[r2SCAN] amorphous InGaZnO4, Zn atom (neighbours O at 1.86, 1.88 and 1.98 Å; nearest metal Zn at 2.89 Å; 2.18 Å from the defect) at an O vacancy (charge +1; the missing O was bonded to 2 In, 1 Ga and 1 Zn; nearest metals Zn at 2.2 Å, In at 2.2 Å, In at 2.4 Å, Ga at 2.8 Å and Zn at 3.2 Å) (remark: a learned potential made the glass; it may ionize in a larger cell; this form is never the stable one in HSE06): net s spin on the atom (in its PAW sphere) = 0.008 electrons, net p spin on the atom (in its PAW sphere) = 0.011 electrons, net d spin on the atom (in its PAW sphere) = 0.009 electrons